Computed values

* H/Ge(111) at a coverage of one H on every top-layer Ge atom, etch step (*Ge)SiH3 + H2O(g) → *GeH + SiH3(OH)(g) (H2O breaking the last Si-Ge back bond), 1.25 nm² supercell: r2SCAN+rVV10 Si-O distance at the transition state (a bond that the reaction forms) 1.84 Å, Ge-H distance at the transition state (a bond that the reaction forms) 2.34 Å, scissile O–H bond length in the transition structure 1.00 Å, scissile Si–Ge bond length in the transition structure 2.96 Å